DFT results

Compound; Space group; Functional; Remark; Result
monoclinic Au2SiS3; Cc, #9; HISS+SOC; doubtful; electron effective mass 0.76 m₀
rhombohedral LiNaKSb; R3m, #160; DFT-PBEsol; -; "C33 19.76 GPa; C44 5.52 GPa; Poisson's ratio (Voigt–Reuss–Hill average) 0.212; vL (polycrystal) 3.335 km/s; transverse elastic wave velocity in the polycrystal 2.015 km/s; Debye temperature from elastic wave velocities 208.7 K"